Computed values

rhombohedral Sc4Rh2CoPd (space group R-3m), neutral Co_Pd defect, 32-atom cell by DFT-r2SCAN (remark: doubtful: the cells may be in different spin or electronic states, so their differences needn't come from the stated change) -> DOS within ~0.4 eV of EF 0.432 states/eV per atom, total spin magnetic moment of the cell 3.846 μB
tetragonal Fe6Co4PtNi (space group P4mm), Al_Co defect (site 3 of 4), 12.5% Al by DFT-r2SCAN -> DOS within ~0.4 eV of EF 0.599 states/eV per atom, spin polarisation in the vicinity of the Fermi level -55.61 %, total spin magnetic moment of the cell 50.9 μB, maximum local spin moment 3.263 μB
cubic Sc4Ge3 (space group I-43d), Sn_Ge defect, 8.33% Sn by DFT-HSE06 -> DOS within ~0.4 eV of EF 0.398 states/eV per atom
trigonal Nb3V2CN4 (space group P3m1), Ta_Nb defect (site 1 of 3), 1 in 12 by N12 -> DOS within ~0.4 eV of EF 0.419 states/eV per atom